{"formula": "titanite-type CaGe2O5", "sg": "C2/c", "case": "Bi substituting for Ca, 1 in 4", "xc": "HSE06 hybrid DFT", "computed largest eigenvalue gap in the neighborhood of the Fermi level [eV]": 4.535, "computed electronic gap between occupied and empty levels [eV]": 0.000}